## Ge4SSe2Te [Pm], uniaxial ε_[010] = +4.5%, ε⊥ = 0
rev-vdW-DF2 results
mean NN distance: 2.569 Å
minimum first-shell coordination distance d_min of Ge: 2.414 Å
longest Ge–X distance (X = first-shell neighbor): 2.792 Å

## Ga2AlAs2Bi [I-4m2]
PET-MAD-S 1.6 (machine-learned potential) results
volume: 25.7 Å^3/atom

## tantalum molybdenum rhenium sulfide (Ta2MoReS8) [Cm]
r²SCAN+D3(BJ) results
unit cell dimension a: 12.32 Å
lattice constant b: 3.242 Å
lattice constant c: 11.18 Å
mass density: 6.776 g/cc
mean NN distance: 2.412 Å
angle β between the conventional lattice vectors a and c: 98.86 °

## indium aluminum antimonide (InAlSb2) [R3m], under 8 GPa pressure
SCAN results
volume: 28.2 Å^3/atom

## stannite copper manganese tin selenide, shear strain of +3.6% between the [001] and [100] directions
DFT-r2SCAN results
magnetic moment: 0.61 μB/atom

## lead cadmium telluride (PbCdTe2) [Imma]
DFT-PBEsol results
energy relative to the R-3m ordering: 10.67 meV/atom

## Ga6AsSb5 [P3m1]
DFT-r2SCAN results
calculated electronic band gap: 0.00 eV

## zirconium tantalum silicide (ZrTaSi2) [Pmc21]
PET-OMat-S (machine-learned potential) results
modulus of rigidity (Hill average): 100.4 GPa
isotropic Young's modulus in the Voigt–Reuss–Hill (VRH) scheme: 250.9 GPa
frequency of the highest optical mode at Γ in the computed cell: 421.3 cm^-1

## intermetallic Ti2Nb [P-3m1]
SCAN results
calculated electronic band gap: 0.00 eV
expt.: Ti2Nb (phase not stated): band gap 0 eV (a metal, no gap)

## FePt2Ni9 [P4/mmm]
LDA (VWN) results
N(E) within ~0.4 eV of EF: 1.308 states/eV per atom
degree of spin polarisation around EF: -46.66 %
highest spin moment of any atom: 2.774 Bohr magnetons

## SiGeO4 [P1], P1 ordering, 62% unlike pairs
DFT-PBEsol results
volume: 15.7 Å^3/atom

## tantalum niobium vanadium nitride (TaNbVN3) [P-6], +3% (11-20) biaxial strain, out-of-plane dimension fixed
DFT-PBE results
remark: doubtful
N(E) within ~0.2 eV of EF: 0.212 states/eV per atom